First-principles data

crystal & case & method & remark & Mg 2p3/2 binding energy (referenced to the vacuum level of the adsorbate-free surface, calibrated to one measured line) [eV] \\
\hline
MgO(111) after surface hydroxylation, with 13.1 OH/nm² in bridging positions & surface Mg atom (bonded to 5 O, and to O of the adsorbate; 1.1 Å below the adsorbate-free surface's top heavy atom; one of 3 alike) beside reacted atomic O (turned into HO2 (with OH from the slab, on Mg)), coverage = 1.09/nm2 & HSE06 ΔSCF on r2SCAN+rVV10 geometries & its calibration, in a metal, may not carry over; other products may be lower & 51.67 \\